When a Fe4ScSi2(001) slab (P4_2/mnm) (9.3 Å slab) is calculated with DFT (LDA), the magnetization M is 0.7 Bohr magnetons per atom. When VFe2C (Pna21) is calculated with DFT-PBEsol, the magnetization M is 0.3 Bohr magnetons per atom. We ran SCAN+rVV10 on a NiCoMo2(100) slab (I4/mmm) (5.5 Å slab) (remark: doubtful) and found that its magnetization M is 0.2 Bohr magnetons per atom. We ran DFT-r2SCAN on a CoRh2Cr(100) slab (I4/mmm) (5.6 Å slab) and found that its magnetization M is 1.4 Bohr magnetons per atom. We ran revTPSS on CrFrSe2 (R3m) and found that its magnetization M is 0.8 Bohr magnetons per atom. When the (10-10) surface of D019 TiCo3 (P63/mmc) (8.7 Å film) is calculated with BEEF-vdW (remark: doubtful), the magnetization M is 0.7 Bohr magnetons per atom. We ran WC on an AgMn2Hf3(110) slab (P4/mmm) (8.8 Å slab) and found that its magnetization M is 0.3 Bohr magnetons per atom. When Ag2Au8Cr (P-1) is calculated with optPBE-vdW (remark: not the ground state), the magnetization M is 0.4 Bohr magnetons per atom. We ran PBEsol+SOC on a Ni8PtCo2(001) slab (C2/m) (5.4 Å slab) and found that its magnetization M is 0.9 Bohr magnetons per atom. When an Au6Pd2Cr(001) slab (C2/m) (12.1 Å slab) is calculated with DFT-r2SCAN (remark: not the ground state), the magnetization M is 0.5 Bohr magnetons per atom. We ran DFT-r2SCAN on a RhFe2Ti(110) slab (F-43m) (4.2 Å slab) (remark: doubtful) and found that its magnetization M is 1.2 Bohr magnetons per atom. When Cu2Ni3Co (Pmn2_1) is calculated with DFT-r2SCAN, the magnetization M is 0.6 Bohr magnetons per atom. We ran r2SCAN+rVV10 on Zn8V (I4/mmm) and found that its magnetization M is 0.2 Bohr magnetons per atom. When the (100) surface of BaEr2NiO5 (Immm) (3.7 Å film) is calculated with DFT-PBEsol, the magnetization M is 0.9 Bohr magnetons per atom. When a ZnNi4O5(001) slab (Immm) (7.3 Å slab) is calculated with HSEsol (remark: not the ground state), the magnetization M is 0.8 Bohr magnetons per atom. We ran SCAN+rVV10 on an InNi2CoSb(11-20) slab (P-6m2) (8.2 Å slab) and found that its magnetization M is 0.3 Bohr magnetons per atom. We ran HSEsol on GdSr2O4 (Pbam) and found that its magnetization M is 0.9 Bohr magnetons per atom. When a GaMn2W(110) slab (P4/mmm) (6.3 Å slab) is calculated with DFT-r2SCAN, the magnetization M is 1.3 Bohr magnetons per atom. When the (100) surface of InMnF3 (Ama2) (4.1 Å film) is calculated with BEEF-vdW (remark: not the ground state), the magnetization M is 1.0 Bohr magnetons per atom. When a Pt2Fe(10-10) slab (P-62m) (19.1 Å slab) is calculated with DFT-HSE06, the magnetization M is 1.4 Bohr magnetons per atom. We ran PBEsol+SOC on Mn2PtPd (Pmmm) (remark: not the ground state) and found that its magnetization M is 2.2 Bohr magnetons per atom. We ran DFT-HSE06 on the (001) surface of LiVSi2O6 (C2/c) (7.4 Å film) and found that its magnetization M is 0.2 Bohr magnetons per atom. When a NpYSb2(110) slab (P4/mmm) (6.1 Å slab) is calculated with DFT-PBEsol, the magnetization M is 1.0 Bohr magnetons per atom. When an Al4Co5Ta(101) slab (P4/mmm) (8.2 Å slab) is calculated with optB86b-vdW, the magnetization M is 0.2 Bohr magnetons per atom.